Calculated properties

| Crystal | Symmetry | Case | Method | Remark | Result |
|---|---|---|---|---|---|
| orthorhombic Al3Pd | No. 62 | neutral V(Pd), 32-atom cell | SCAN+rVV10 | - | mean density of states in a window of roughly ±0.4 eV centred on EF 0.294 states/eV per atom |
| (11-20) rhombohedral Li2HCl surface | No. 166 | 15.0 Å film | DFT (LDA) | doubtful: it includes the strain energy of another functional's geometry | surface energy γ 0.41 J/m2 |
| FePd5 | - | (010) film, about 11 Å thick, with Cu for the outermost Pd | DFT-HSE06 | - | mean density of states in a window of roughly ±0.2 eV centred on EF 0.258 states/eV per atom; DOS spin polarization near EF -18.87 %; largest on-site spin moment 3.551 Bohr magnetons |
| monoclinic Sc3As2S | No. 12 | - | DFT-PBEsol | - | Debye characteristic temperature from elastic data 463.2 K |